Crystal	Space group	Functional	Result
C2H6N8O3	P-1, No. 2	r2SCAN+rVV10 shifted to the HSE06 gap	refractive index at 589 nm (perpendicular to the bc plane) 1.48; refractive index at 589 nm (at 31° from b) 1.90; refractive index at 589 nm (at 20° from c) 2.13
Li2V2(PO4)3	P21/c	r2SCAN+U shifted to the HSE06 gap	refractive index at 589 nm (along b) 0.96; refractive index at 589 nm (at 12° from c) 1.44; refractive index at 589 nm (at 23° from a) 1.54
Ca2Mg(BO3)2	C2/m	r2SCAN shifted to the HSE06 gap	refractive index at 589 nm (at 9° from c) 1.68; refractive index at 589 nm (along b) 1.74; refractive index at 589 nm (nearly perpendicular to the bc plane) 1.76
C12H14N2O3	P-1, No. 2	r2SCAN+rVV10 shifted to the HSE06 gap	refractive index at 589 nm (at 48° from c) 1.57; refractive index at 589 nm (at 51° from a) 2.00; refractive index at 589 nm (at 29° from b) 2.60